formula, space group, theory, result
KIn3O2F6, P-3m1, r2SCAN meta-GGA, number of electrons in occupied 2p states per O atom 5.0; normalized first moment of the occupied O 2p projected density of states about the VBM -1.06 eV; number of electrons in occupied 2p states per F atom 5.6; normalized first moment of the occupied F 2p projected density of states about the VBM -2.70 eV
gadolinium gold aluminum silicide Gd2AuAl6Si4, R-3m, r2SCAN meta-GGA, number of electrons in occupied 3p states per Al atom 2.0; occupied Al 3p band centre relative to EF -4.66 eV; number of electrons in occupied 3p states per Si atom 3.2; occupied Si 3p band centre relative to EF -3.41 eV
K2Al2O3F2, C2/m, r2SCAN meta-GGA, number of electrons in occupied 2p states per F atom 5.7; normalized first moment of the occupied F 2p projected density of states about the VBM -3.81 eV
barium platinum chloride BaPtCl6, C2/c, r2SCAN+rVV10, number of electrons in occupied 5p states per Ba atom 6.0; normalized first moment of the occupied Ba 5p projected density of states about the VBM -10.99 eV; number of electrons in occupied 5d states per Pt atom 8.0; normalized first moment of the occupied Pt 5d projected density of states about the VBM -3.44 eV; number of electrons in occupied 3p states per Cl atom 5.4; normalized first moment of the occupied Cl 3p projected density of states about the VBM -1.92 eV
Ba7Ca2Mn3Cr2O20, C2/m, r2SCAN+U, number of electrons in occupied 2p states per O atom 5.1; normalized first moment of the occupied O 2p projected density of states about the VBM -2.96 eV
EuNi12B6, R-3m, r2SCAN meta-GGA, number of electrons in occupied 5d states per Eu atom 1.8; occupied Eu 5d band centre relative to EF -3.77 eV; number of electrons in occupied 4f states per Eu atom 6.8; occupied Eu 4f band centre relative to EF -0.29 eV; number of electrons in occupied 3d states per Ni atom 8.8; occupied Ni 3d band centre relative to EF -2.46 eV
Sc-Co-Rh compound Sc3CoRh2, P-3m1, r2SCAN meta-GGA, number of electrons in occupied 3d states per Sc atom 1.8; occupied Sc 3d band centre relative to EF -2.28 eV; number of electrons in occupied 3d states per Co atom 7.9; occupied Co 3d band centre relative to EF -1.84 eV; number of electrons in occupied 4d states per Rh atom 8.4; occupied Rh 4d band centre relative to EF -2.84 eV
Bi2CdRhO6, R3, r2SCAN meta-GGA, number of electrons in occupied 6s states per Bi atom 1.8; occupied Bi 6s band centre relative to EF -9.26 eV; number of electrons in occupied 6p states per Bi atom 1.3; occupied Bi 6p band centre relative to EF -4.50 eV; number of electrons in occupied 4d states per Cd atom 9.9; occupied Cd 4d band centre relative to EF -7.81 eV
Nb-Ni-Ag compound Nb2Ni9Ag, P4/mmm, r2SCAN meta-GGA, number of electrons in occupied 4d states per Nb atom 4.4; occupied Nb 4d band centre relative to EF -3.56 eV; number of electrons in occupied 3d states per Ni atom 8.8; occupied Ni 3d band centre relative to EF -2.06 eV; number of electrons in occupied 4d states per Ag atom 9.8; occupied Ag 4d band centre relative to EF -5.14 eV
zirconium niobium tin carbide Zr3NbSn2C2, P3m1, r2SCAN meta-GGA, number of electrons in occupied 4d states per Zr atom 3.0; occupied Zr 4d band centre relative to EF -2.87 eV; number of electrons in occupied 4d states per Nb atom 4.1; occupied Nb 4d band centre relative to EF -2.99 eV; number of electrons in occupied 5s states per Sn atom 1.4; occupied Sn 5s band centre relative to EF -7.74 eV
SrNb(BO3)2, P-1, r2SCAN meta-GGA, number of electrons in occupied 4d states per Nb atom 2.8; normalized first moment of the occupied Nb 4d projected density of states about the VBM -5.25 eV; number of electrons in occupied 2p states per B atom 1.0; normalized first moment of the occupied B 2p projected density of states about the VBM -7.72 eV; number of electrons in occupied 2p states per O atom 5.0; normalized first moment of the occupied O 2p projected density of states about the VBM -6.05 eV
La4Rh3Bi8, P-4m2, r2SCAN+rVV10, number of electrons in occupied 5d states per La atom 2.1; number of electrons in occupied 4f states per La atom 0.2; occupied La 4f band centre relative to EF -1.54 eV; number of electrons in occupied 4d states per Rh atom 8.4; occupied Rh 4d band centre relative to EF -2.43 eV; number of electrons in occupied 6s states per Bi atom 1.7